trigonal PdAu2Cu4Sn5 (space group P3m1) was studied in optB88-vdW, where its DOS within ~0.4 eV of EF equals 0.402 states/eV per atom.
Within DFT (LDA), hexagonal Y10Sn3As3 (space group P-62m) is found to have a DOS within ~0.4 eV of EF of 0.758 states/eV per atom.
Substitutional Co on the Fe site (Co_Fe) in cubic V6FeIr (space group Pm-3) (1 out of 4) was studied in DFT (PBEsol), where its DOS within ~0.4 eV of EF equals 0.819 states/eV per atom.
Substitutional Pb on the Al site (Pb_Al) (site 1 of 2) in D022 VAl3 (1 out of 27) was studied in BEEF-vdW, where its DOS within ~0.4 eV of EF equals 0.348 states/eV per atom.
Within AM05, orthorhombic Hf3AlN (space group Cmcm) is found to have a DOS within ~0.4 eV of EF of 0.516 states/eV per atom.
Within DFT (PBEsol), substitutional Fe on the Co site (FeCo) (next to 8 Co, 2 Mo and 2 Ti) in tetragonal TiMoCo6 (space group P4/mmm) (1 out of 24) is found to have a DOS within ~0.4 eV of EF of 1.067 states/eV per atom, a spin polarization near EF of -3.08 %, a net spin magnetization integrated over the cell of 1.153 μ_B and a highest spin magnetic moment among all atomic sites of 0.876 μ_B.
tetragonal MnCoPd6 (space group P4/mmm) was studied in DFT (PBEsol), where its DOS within ~0.4 eV of EF equals 1.122 states/eV per atom, its spin polarization near EF equals -34.33 % and its highest spin magnetic moment among all atomic sites equals 3.919 μ_B.
Substitutional Zn on the Pd site (ZnPd) (4-fold site) in orthorhombic MgLa2Pd3As4 (space group C222) (1 out of 9) was studied in DFT (PBEsol), where its DOS within ~0.4 eV of EF equals 0.304 states/eV per atom.
Within DFT (PBEsol), a neutral vacancy on the Ag sublattice (VAg) in tetragonal BaLa3Ag4 (space group P4/mmm) (calculated in a cell of 32 atoms) is found to have a DOS within ~0.4 eV of EF of 1.054 states/eV per atom.
Within DFT (PBEsol), a neutral vacancy on the Ge sublattice (VGe) (site 1 of 6) in rhombohedral Ge6SiC (space group R3m) (calculated in a cell of 32 atoms) is found to have a DOS within ~0.4 eV of EF of 0.260 states/eV per atom.
Within DFT (r2SCAN), substitutional Y on the Zr site (YZr) (6-fold site) in hexagonal ZrO (1 out of 18) is found to have a DOS within ~0.4 eV of EF of 0.132 states/eV per atom.
Within WC, trigonal InAl5P3As3 (space group P3m1) is found to have a DOS within ~0.4 eV of EF of 0.239 states/eV per atom.
Within DFT (PBEsol), a neutral Pd antisite on the Sb site (PdSb) (9-fold site) in hexagonal SrPd6Sb4 (space group P-6m2) (calculated in a cell of 33 atoms) is found to have a DOS within ~0.4 eV of EF of 0.535 states/eV per atom.
Within r2SCAN+rVV10, a neutral vacancy on the Mo sublattice (VMo) in Chevrel-phase YMo6Se8 (calculated in a cell of 30 atoms) (remark: doubtful: the average over energy may be far from the value at the Fermi level itself, and can even change the other way) is found to have a DOS within ~0.4 eV of EF of 0.293 states/eV per atom.
A neutral Te interstitial in Y6AlTe2 (space group P-62m) (27-atom cell) was studied in DFT (r2SCAN), where its DOS within ~0.4 eV of EF equals 0.844 states/eV per atom.
Within SOGGA, substitutional Ni on the Pd site (Ni_Pd) (next to 4 Cr and 8 Pd) in tetragonal VCrPd6 (space group P4/mmm) (1 out of 24) is found to have a DOS within ~0.4 eV of EF of 1.049 states/eV per atom, a spin polarization near EF of 58.34 %, a net spin magnetization integrated over the cell of 14.17 μ_B and a highest spin magnetic moment among all atomic sites of 2.991 μ_B.
Substitutional Cu on the In site (CuIn) (11-fold site) in trigonal Ni2In3 (space group P-3m1) (1 out of 18) was studied in hybrid DFT (HSE06) (remark: doubtful: the average over energy may be far from the value at the Fermi level itself, and can even change the other way), where its DOS within ~0.4 eV of EF equals 0.279 states/eV per atom.
Within DFT (PBEsol), a neutral vacancy on the Al sublattice (VAl) (site 2 of 3) in tetragonal Fe4CoAl5 (space group P4/mmm) (calculated in a cell of 40 atoms) (remark: doubtful) is found to have a DOS within ~0.4 eV of EF of 1.007 states/eV per atom.
Within r2SCAN+SOC, tetragonal Y2PtAg (space group P4/mmm) is found to have a DOS within ~0.4 eV of EF of 0.625 states/eV per atom.
V2MoMn (space group P4/mmm) was studied in r2SCAN+rVV10, where its DOS within ~0.4 eV of EF equals 0.577 states/eV per atom.
Cs2WClBr5 (space group I4mm) was studied in DFT (LDA), where its DOS within ~0.4 eV of EF equals 0.841 states/eV per atom.
Substitutional Ca on the Sr site (CaSr) in tetragonal SrPtAs (space group I4_1md) (1 out of 10) was studied in DFT (r2SCAN), where its DOS within ~0.4 eV of EF equals 0.388 states/eV per atom.
Within hybrid DFT (HSE06), substitutional Lu on the Y site (LuY) in CrB-type YSi (1 out of 16) is found to have a DOS within ~0.4 eV of EF of 0.403 states/eV per atom.
Within DFT (PBEsol), Ba3Fe2PbO9 (space group P-3m1) is found to have a DOS within ~0.4 eV of EF of 0.293 states/eV per atom, a spin polarization near EF of -29.59 % and a highest spin magnetic moment among all atomic sites of 2.994 μ_B.